Computed values

Crystal; Space group; Case; Method; Calculated band gap E_g [eV]; observed
Zn3SSe2; #36; -; HSE06@PBE; 2.66; -
strontium titanium trioxide (SrTiO3); #99; -; GW (G0W0 from PBE); 3.40; SrTiO3 (cubic perovskite, Pm-3m): band gap 3.25 eV
Ta3CN2; P-6m2; -; GGA-PBEsol; 0.00; -
cubic NbSrO3; -; +1.5% biaxial strain in the (110) plane, other dimensions held; GGA-PBE; 0.00; -
NiCoSi4; #12; -3% biaxial strain in the (010) plane; LDA; 0.00; -
W2Mo2SeS7; Cm; -; HSEsol; 1.26; -
SrKBr3; #127; -; HSE06@PBE; 5.05; -
ZrY2Ba; #187; -; r²SCAN; 0.00; -